Calculations on the (100) RbBaTaS₄ surface [Pnma] (terminated by S (out of BaS) over Ba, from the bulk band edges) with r2SCAN+rVV10 yield an E_vac − E_VBM of 4.81 eV. With hybrid DFT (HSE06), we obtain for the (101) chalcopyrite In₀.₅Ga₀.₅Sb surface (terminated by half a plane of Sb over In, from the bulk band edges) an E_vac − E_VBM of 4.61 eV. Calculations on the (001) ZnIn₂TeSe₃ surface [P1] (terminated by half a plane of In over 2 Se, from the bulk band edges) with r2SCAN+rVV10 yield an E_vac − E_VBM of 5.79 eV. With hybrid DFT (HSE06), we obtain for the (100) CdBeS₂ surface [Pmc2₁] (terminated by CdS over BeS, from the bulk band edges) an E_vac − E_VBM of 6.02 eV.